* AsO$_6$RbSe in P312: HSE06 computed band gap 4.80 eV
* Li$_3$S$_6$ScU$_2$ in C2/m: HSE06 computed band gap 0.34 eV
* CrPdAs in Pnma: HSE06 computed band gap 0.00 eV
* PPdY in P2$_1$/m: HSE06 computed band gap 0.00 eV